First-principles data

- Y3Au2Ge4 [C2/m]: DFT-r2SCAN volume per atom 21.3 Å^3/atom
- MgO [Fm-3m], Lu substituting for Mg, 1 in 27: DFT-HSE06 computed largest energy gap near the Fermi level 6.032 eV, computed energy of the lowest unoccupied state relative to the highest occupied state 0.000 eV; vs lab value: undoped MgO (Fm-3m): band gap = 7.83 eV
- CuGa2AsTe2, (100) film, about 10 Å thick (on the ordered crystal's own axes): DFT-PBEsol WF 4.12 eV
- La3CoSn [#221]: DFT-HSE06 average DOS within approximately ±0.4 eV of the Fermi level 0.558 states/eV per atom
- Ga3PAsSb [#6], Sn_{Ga} (site 6 of 6), 1 of 12 replaced: MS2 (remark: doubtful: it includes the strain energy of another functional's geometry) substitutional energy 1.34 eV
- pyrite PtN2, In_{Pt}, 1 of 16 replaced: r2SCAN-L computed largest energy gap near the Fermi level 1.115 eV, computed energy of the lowest unoccupied state relative to the highest occupied state 0.000 eV
- TiNbNi2Si4 [#99], V_{Ni}^0, 32-atom supercell: r2SCAN+rVV10 average DOS within approximately ±0.4 eV of the Fermi level 0.507 states/eV per atom, spin polarization near E_F -3.18 %, net spin magnetic moment per cell 2.722 μ_B, largest single-site spin moment (m_max) 0.442 μ_B
- Au3Cu2 [#139]: EAM (force field) volume per atom 14.6 Å^3/atom
- MgGa5 [C2/m], (100) surface, 9.1 Å film: DFT (LDA) (remark: doubtful) average DOS within approximately ±0.2 eV of the Fermi level 0.302 states/eV per atom
- SrLa5In4 [#123]: DFT-r2SCAN cell parameter a 3.955 angstrom, c-axis length 22.07 angstrom, crystallographic density D_x 5.970 g/cc, avg. NN distance r_NN 3.450 angstrom, minimum atomic pair distance r_min 3.360 angstrom
- ordered In0.875Ga0.125Se [#8], nanosheet, N = 2 layers: DFT (LDA) average electron effective mass 0.14 m₀
- half-Heusler VRuSb, (1 1 0) slab, film thickness 10.6 Å: DFT-HSE06 computed band gap E_g 0.51 eV
- Pt8Ni [I4/mmm], (100) surface, 12.3 Å film: GAM average DOS within approximately ±0.2 eV of the Fermi level 1.610 states/eV per atom, spin polarization near E_F -37.85 %, largest single-site spin moment (m_max) 0.947 μ_B
- Sc3In5 [#65]: HSE12s average DOS within approximately ±0.4 eV of the Fermi level 0.472 states/eV per atom
- CsCdZn3As3 [#25], Ga_{Zn} (site 2 of 3), 1 of 12 replaced: PET-OMat-S+D3(BJ) (machine-learned potential) substitutional energy 0.20 eV
- Zr2InGa2 [#127], Ge_{Ga}, 1 of 12 replaced: PET-MAD-S 1.6 (machine-learned potential) substitutional energy 0.00 eV
- VGaO3 [#63], (1 1 0) slab, film thickness 9.0 Å: DFT-HSE06 (remark: not the ground state) avg. NN distance r_NN 1.866 angstrom, distance between the top and bottom atomic planes of the slab 9.574 angstrom, minimum atomic pair distance r_min 1.710 angstrom
- CaZn2Al2 [Cmme], Tl substituting for Al (5-fold site), 1 in 12: DFT-r2SCAN average DOS within approximately ±0.4 eV of the Fermi level 0.321 states/eV per atom
- Cd5SSeTe3 [Cm], (010) surface, 6.7 Å film: TM E_vac − E_VBM 5.50 eV
- TiTa2W3 [#123], Hf_{Ta}, 1 of 8 replaced: optB86b-vdW average DOS within approximately ±0.4 eV of the Fermi level 1.121 states/eV per atom
- La2YSc [R3m], (11-20) surface, 5.3 Å film: BEEF-vdW (remark: doubtful: it includes the strain energy of another functional's geometry) surface energy per unit area 0.98 J m-2
- Ca3Bi2Sb [#193]: vdW-DF-cx (remark: doubtful: it includes the strain energy of another functional's geometry) ΔH_f -0.88 eV atom⁻¹
- Sr2ScIr4Ge3 [#115]: DFT-HSE06 average DOS within approximately ±0.4 eV of the Fermi level 0.350 states/eV per atom
- Hf5S5Se3Te2 [#8], nanosheet, 1 monolayer: rVV10 E_vac − E_VBM 5.12 eV
- Ba2Sn3S8 [C2/m], neutral Sn vacancy (site 2 of 2), 26-atom cell, from the pure elements: PET-MAD-S 1.6 (machine-learned potential) defect formation energy 2.41 eV
- CoFe [#221], (1 1 0) slab, film thickness 9.9 Å: HSE12s WF 4.79 eV
- Ca2PtRhSi2 [#11]: DFT-PBEsol ΔH_f -0.85 eV atom⁻¹
- GaSiO3 [#162]: DFT-HSE06 cell parameter a 4.653 angstrom, c-axis length 6.104 angstrom, crystallographic density D_x 4.230 g/cc, avg. NN distance r_NN 1.801 angstrom, minimum atomic pair distance r_min 1.773 angstrom
- RaBe2P2 [#139]: DFT-PBEsol elastic constant C33 121.3 GPa, elastic constant C44 54.81 GPa, ν (Hill average) 0.199, v_L (polycrystal) 5.042 km/s, transverse sound velocity v_t of the polycrystalline aggregate 3.092 km/s, Debye temperature from elastic constants 386.4 K
- SrLaPd2As2 [#164], Ba_{Sr}, 1 of 4 replaced: DFT-PBEsol substitutional energy 0.08 eV
- FeCoNi2 [#123], V_{Ni}^0, 32-atom supercell: DFT-r2SCAN mean outward displacement of first-shell atoms from the defect site -0.028 angstrom, maximum host-atom displacement Δr_max 0.057 angstrom
- TlCdCrCl6 [#149]: r2SCAN+rVV10 (remark: doubtful: it includes the strain energy of another functional's geometry) ΔH_f -1.42 eV atom⁻¹